Computed values

formula	space group	system	functional	lattice constant c [Å]	density [g/cm³]	mean distance to the nearest neighbour [Å]	shortest distance from Sn to its first shell of neighbours [Å]	longest distance from Sn to its first shell of neighbours [Å]	strain normal to the (100) plane [%]	experimental value
Ruddlesden-Popper strontium orthostannate	I4/mmm	+2% biaxial strain in the (100) plane	PBEsol	12.80	5.594	2.162	2.007	2.083	-0.998	unstrained Sr2SnO4 (K2MgF4 type, I4/mmm): a = 4.037, c = 12.53 Å